Calculated properties

gas-phase dissociative electron attachment e⁻ + BMe2(dmp) → BMe2 + dmp⁻, dmp: 3-dimethylaminopropyl; PBE0-D3(BJ)//ωB97X-D3(BJ) (remark: not checked against measurements); thermochemical threshold energy at 0 K 4.85 eV
gas-phase dissociative electron attachment e⁻ + As(OH)(OiPr)2 → As(OiPr)2 + OH⁻; B2GP-PLYP-D3(BJ)//ωB97X-D3(BJ) (remark: not checked against measurements); thermochemical threshold energy at 0 K 2.12 eV